Calculated properties

With DFT (r2SCAN), we obtain for Ga5V4O16(PO4)·H2O (P1) (window: 3000 4000) a strongest infrared line between 3000 and 4000 cm⁻¹ of 3583 cm⁻¹, a strength of the strongest infrared line between 3000 and 4000 cm⁻¹ of 689 km/mol per formula unit, a strength per volume of all the infrared lines between 3000 and 4000 cm⁻¹ of 2.34 km/mol per Å³, a share of the strongest infrared line between 3000 and 4000 cm⁻¹ in the strength of all of 2 % and a highest vibration at Γ, without the longitudinal shift of 3659 cm⁻¹.